Calculated properties

an O vacancy holding one H in amorphous In-Nb oxide (In:Nb = 5:1) (Fermi level at the conduction band minimum, against ½O2 and ½H2) was studied in r2SCAN (remark: a learned potential made the glass; not checked against measurements; single trapped electrons weren't searched, and may be lower in hybrids; some of its traps are shallow in r2SCAN, and may ionise in a larger cell), where its standard deviation over sites of the formation energy (charge -1) equals 0.36 eV.